First-principles data

rhombohedral Na$_{2}$InIrS$_{4}$ (sodium indium iridium sulfide) (R$\bar{3}$m) by r2SCANh -> formation energy -1.00 eV/atom
Ni2PdPtO6 (R3) by r2SCAN+U -> formation energy -0.89 eV/atom